First-principles data

Al2Ga3As5 (Cm), Ti substituting for Al (site 2 of 2), 1 in 6 | GGA-PBE | unit-cell parameter a 7.069 Å | b-axis lattice constant 4.083 Å | c-axis length 16.80 Å | average of the 4 shortest interatomic distances from the doping site 2.520 Å | change in average atomic volume 0.916 %
diamond cubic Si | GGA-PBE | unit-cell parameter a 5.475 Å [lab value: a = 5.43 Å (diamond, 300 K)]
Pb3Cd2Te5 (C2/m), In substituting for Cd, 25% In | GGA-PBEsol | unit-cell parameter a 14.72 Å | b-axis lattice constant 4.416 Å | c-axis length 10.92 Å | average of the 6 shortest interatomic distances from the doping site 3.089 Å | change in average atomic volume 0.733 %
monoclinic Ni3FeB4 (Pm, No. 6) | GGA-PBEsol | unit-cell parameter a 3.905 Å | b-axis lattice constant 2.965 Å | c-axis length 5.661 Å